At the SevenNet-l3i5 (machine-learned potential) level, Cl replacing Te (Cl_Te) in B1 LaTe (1 of 16 replaced) shows a substitution energy of 0.1 eV.

According to DFT (r2SCAN), Hg substituting for Na in rock-salt NaF (Fm-3m) (1 in 16) (remark: doubtful: it includes the strain energy of another functional's geometry) has a substitution energy of 5.0 eV.

According to PET-OMat-S (machine-learned potential), In substituting for Si in Mo5B2Si (Fmmm) (1 in 4) has a substitution energy of 3.3 eV.

According to SevenNet-0 (machine-learned potential), Pb replacing Ta (Pb_Ta) in WNbTaP3 (P3m1, no. 156) (1 of 4 replaced) has a substitution energy of 3.5 eV.

At the PET-OMat-S (machine-learned potential) level, Fe replacing Ni (Fe_Ni) in NiMoSi (F-43m, no. 216) (1 of 8 replaced) shows a substitution energy of -1.1 eV.

According to DFT (LDA), Te substituting for P in wurtzite BP (P63mc) (1 in 18) (remark: doubtful: it includes the strain energy of another functional's geometry) has a substitution energy of 3.9 eV.

According to DFT-PBE, Ca replacing Y (Ca_Y) in InSc2YN4 (I-4m2, no. 119) (1 of 4 replaced) (remark: doubtful: it includes the strain energy of another functional's geometry) has a substitution energy of 2.5 eV.

According to WC, Hg replacing Li (Hg_Li) (site 2 of 2) in ZrLi2TeO6 (R3, no. 146) (1 of 8 replaced) (remark: doubtful: it includes the strain energy of another functional's geometry) has a substitution energy of 5.1 eV.

At the PW91 level, P replacing S (P_S) (6-fold site) in FeCsS2 (Imm2, no. 44) (1 of 16 replaced) (remark: doubtful: it includes the strain energy of another functional's geometry) shows a substitution energy of 1.5 eV.

According to DFT (r2SCAN), Te replacing Sb (Te_Sb) in Al4As3Sb (Pmm2, no. 25) (1 of 4 replaced) has a substitution energy of 0.6 eV.

At the MACE-MPA-0 (machine-learned potential) level, C substituting for N (next to 1 Ge and 2 Si) in GeSi5N8 (I-4) (1 in 16) shows a substitution energy of 2.3 eV.

At the DFT (r2SCAN) level, Bi replacing Zn (Bi_Zn) in Sn2ZnMgO6 (R3, no. 146) (1 of 4 replaced) shows a substitution energy of 3.3 eV.

According to PBE+D3(BJ), Fe replacing W (Fe_W) (next to 6 S) in W2S3Se (P3m1, no. 156) ((0001)-oriented, in-plane biaxial strain of +1%, 1 of 8 sites doped) has a substitution energy of 2.7 eV.

At the MACE-MPA-0 (machine-learned potential) level, Bi substituting for Ge (site 1 of 2) in SiGe (P63mc) (1 in 16) shows a substitution energy of 1.2 eV.

According to DFT (r2SCAN), W replacing vanadium (W_V) (8-fold site) in V5Si3 (P63/mcm, no. 193) (1 of 20 replaced) (remark: doubtful: it includes the strain energy of another functional's geometry) has a substitution energy of 1.1 eV.

At the DFT (r2SCAN) level, O replacing N (O_N) (next to 3 Sn and 1 Zn) in SnZnN2 (R3m, no. 160) (1 of 14 replaced) shows a substitution energy of -1.7 eV.